DFT results

Crystal  Space group  Case  Functional  Result
V3HfS3Se5  P3m1  keeping the HfSn3S3Se5 lattice  HISS  net magnetic moment μ 0.26 μB/atom
ordered Hf0.125Ti0.125Zr0.75  Cmmm  -  PBEsol  V/N 21.3 Å³ per atom
Ni2ZrP2  I4/mmm  -  CHGNet 0.3.0 (machine-learned potential)  minimum optical phonon frequency ω_min at the Γ point (imaginary modes negative) 61.21 1/cm
BiSnCu  F-43m  P = 3 GPa  HSE12  calculated Eg 0.00 eV